DFT results

YAg3 (I4/mmm, No. 139) was studied in r2SCAN meta-GGA, where its bulk modulus equals 84 GPa.